Calculated properties

Task: estimate the r²SCAN result for Se substituting for S (site 1 of 2) in KS (P-62m) (1 in 18).
Answer: lattice parameter along the a axis 8.530 Å, cell length c 5.853 Å, average distance from the dopant site to its nearest neighbor 2.278 Å and relative change in mean atomic volume 0.752 %

Q: What does r²SCAN give for the Zn_Hg defect (site 1 of 3) in Cd2Hg5Te7 (I-4m2) (1 out of 10)?
A: The lattice parameter along the a axis is 4.626 Å, the cell length c is 45.64 Å, the mean dopant–neighbour distance over the 4 closest atoms is 2.671 Å and the relative change in mean atomic volume is -1.605 %.

Q: What does r²SCAN give for Hf substituting for W in WRuB4 (P-6m2) (1 in 4)?
A: The lattice parameter along the a axis is 2.930 Å, the cell length c is 7.588 Å, the mean dopant–neighbour distance over the 8 closest atoms is 2.364 Å and the relative change in mean atomic volume is 2.169 %.

Task: estimate the r²SCAN result for ZrAuGaSn (Pmmm).
Answer: lattice parameter along the a axis 4.057 Å, cell length b 4.242 Å and cell length c 4.483 Å